formula & case & method & remark & result \\
\hline
gaseous Co(CO) & name: carbonylcobalt & PBE0-D3(BJ)//ωB97X-D3(BJ) & not checked against measurements & EA (vertical) 0.76 eV; adiabatic electron affinity EA_ad 0.81 eV; first VDE of the corresponding monoanion 0.83 eV \\
first intermediate in Ge–Sn bond rupture by aqueous HF$_2$⁻ attack on a GeH$_2$(OH)–SnH$_3$ cluster representing GeSn & 3 further explicit waters, etchant at 1 mol/L, direct path with no adduct; at this point: with the bond broken and a new group on the center & B3LYP-D4/C-PCM & - & distance between the central Ge and the leaving Sn 4.028 angstrom; d(Ge–F) of the new bond 1.800 angstrom; ∠(new bond, bond to LG) 162 ° \\
Al(CH3CH(CH2)CH3)2 adsorbed on Al/Rh-terminated RhAl(110) & - & rev-vdW-DF2 & this method missed its lab check & E$_{form}$ (ref. Al(s), CH$_4$(g), H$_2$(g)) 3.13 eV \\
SiO$_2$ (amorphous, surface OSiMe3: 2.1 nm⁻², surface OH: 2.1 nm⁻²) & band of the rock of CH3 bonded to Si (mixed with the antisymmetric Si-C stretch of CH3 bonded to Si; motion of the slab's own bonds; the 3rd highest in wavenumber of 3 such; 10 modes per cell), A$_{cell}$ = 1.5 nm² & rev-vdW-DF2 & not checked against measurements; one small patch, and a learned potential made the glass; less sure, as it couples to atoms that were held & I$_{IR}$ per cell (E ⊥ surface) 15 km/mol \\
Ca-doped wurtzite ZnO with Ca on 8.33% of cation sites & (0001) film, +3% epitaxial strain, one Zn$_{44}$Ca$_4$O$_{48}$ SQS supercell, single-domain state & DFT-PBEsol & not checked against measurements & elastic stiffness constant C$_{11}$ 183 GPa; elastic stiffness constant C$_{12}$ 105 GPa; elastic stiffness constant C$_{13}$ 95 GPa; elastic stiffness constant C$_{33}$ 136 GPa; elastic stiffness constant C$_{44}$ 42 GPa \\
bare (111)-oriented aluminum surface & C atom (bonded to 3 H and C; one of 2 alike) of intact adsorbed acetylacetone (enol), surface coverage 0.91 nm⁻² & r2SCAN ΔSCF on r2SCAN+rVV10 geometries & not checked against measurements; the hole is probably overscreened in this small cell & core-level C 1s binding-energy shift (relative to C bonded to 3 H and C in gaseous Hacac, 1.50 Å from its heavy neighbour, after adding the adsorbate-free surface's work function) -1.54 eV; final-state (screening) part of the C 1s shift (relative to C bonded to 3 H and C in gaseous Hacac, 1.50 Å from its heavy neighbour, after adding the adsorbate-free surface's work function) -1.77 eV \\
the gas-phase ion-pair formation e⁻ + CoH(CO)4 → CoH(CO)3⁻ + CO⁺ + e⁻ & - & PBE0-D3(BJ)//ωB97X-D3(BJ) & not checked against measurements; the double hybrid and the other functionals disagree & thermochemical onset at 0 K 13.76 eV \\
gas-phase dissociative electron attachment e⁻ + HfCp(NMe2)2 → Hf(NMe2)2⁻ + Cp & - & B2GP-PLYP-D3(BJ)//ωB97X-D3(BJ) & not checked against measurements & thermochemical onset at 0 K 4.37 eV \\
Al at the Σ13 (510)[001] symmetric tilt grain boundary in bcc Mo & one impurity atom per 0.76 nm² & RPBE & the same calculation in r2SCAN missed its lab check & min E$_{seg}$ vs. substitutional solute in bulk Mo (E$_{seg}$ < 0: segregation favored) -0.27 eV \\
polar Pca2₁ phase of Hf$_{0.5}$Zr$_{0.5}$O$_2$ with 6.25 cat.% Y and 6.25 cat.% Ta & zero external stress, one special quasi-random Hf$_{14}$Zr$_{14}$Y$_2$Ta$_2$O$_{64}$ cell, domain-wall-free switching with interchange of the spacer and polar layers & r2SCAN+rVV10 & this method missed its lab check; another path to the same state is lower; real films switch at far lower fields & homogeneous-switching coercive field from the path's steepest slope, forward 14.4 MV/cm; ideal coercive field from the steepest point of the switching energy profile, backward 14.6 MV/cm \\
W(110) with 0.9 Br per nm² on its terrace & etch step *WBr + *Br → WBr2(g) (the W is an adatom, and takes Br from the terrace), 1.13 nm² cell & rev-vdW-DF2//r2SCAN+rVV10 & not checked against measurements; a higher saddle may lie on the way; the initial surface has a lower form & activation energy 0.30 eV \\
gas-phase reaction RuCpEt(CO)2 + NH3 → RuCp(NH2)(CO)2 + C2H6 & - & transition-state theory on ωB97M-V//PBE0-D3(BJ) & not checked against measurements; the barrier from the reactants' complex may be much higher & log10 of the rate per molecule in s⁻¹ at a co-reactant partial pressure of 100 Pa and 200 °C -25.6; log10 of the rate per molecule in s⁻¹ at a co-reactant partial pressure of 100 Pa and 300 °C -20.6; log10 of the rate per molecule in s⁻¹ at a co-reactant partial pressure of 100 Pa and 400 °C -17.1 \\